[AM05] NaLiY2F8 (Cmcm), neutral Li interstitial, 24-atom cell: net spin moment of the cell = 1 μB, largest spin moment on one atom = 0.064 μB
[PBEsol] MgO (Fm-3m, no. 225), Co_Mg, 1 in 27: net spin moment of the cell = 3 μB, largest spin moment on one atom = 2.509 μB
[vdW-DF-cx] Al6C3N2 (R-3m, no. 166), Ti_Al (next to 1 N), 1 in 24: net spin moment of the cell = 0.926 μB, largest spin moment on one atom = 0.603 μB
[r²SCANh] NaNpCO5 (Pmn21, no. 31), neutral Va_O (site 3 of 4), 32-atom cell: net spin moment of the cell = 10 μB, largest spin moment on one atom = 3.690 μB
[BEEF-vdW] MgO2 (Pa-3, no. 205), Ir_Mg, 1 in 8: net spin moment of the cell = 0.999 μB, largest spin moment on one atom = 0.084 μB
[HSE06+D3(BJ)] TaNb2MoS8 (P-6m2), Sb substituting for Ta, 1 in 4 (remark: doubtful): net spin moment of the cell = 7.74 μB
[r2SCAN] NaMgCuF6 (P312, no. 149), neutral H_i, 27-atom cell: net spin moment of the cell = 5 μB, largest spin moment on one atom = 1.226 μB
[optPBE-vdW] Fr2NaAsBr6 (Fm-3m, no. 225), neutral Va_Fr, 40-atom cell (remark: doubtful: the moment doesn't fit the electron count, so bands are partly filled on this k-mesh): net spin moment of the cell = 0.887 μB, largest spin moment on one atom = 0.026 μB
[LDA] AgAlS2 (P3m1, no. 156), Pt_Al, 1 in 9 (remark: doubtful): net spin moment of the cell = 0.002 μB, largest spin moment on one atom = 0.001 μB
[vdW-DF-cx] NiAs-type MgTe, Ge_Te, 2.78% Ge: net spin moment of the cell = 2 μB, largest spin moment on one atom = 0.826 μB
[r2SCAN] YMoN3 (Ama2), neutral Mo vacancy, 30-atom cell (remark: doubtful): net spin moment of the cell = 2 μB
[PBEsol] In3Ga2AlN6 (P2, no. 3), neutral Va_N (next to 2 Ga and 2 In), 24-atom cell (remark: doubtful: it relaxed to a cell whose proportions differ from the given one's by over 8%): net spin moment of the cell = 0.211 μB, largest spin moment on one atom = 0.015 μB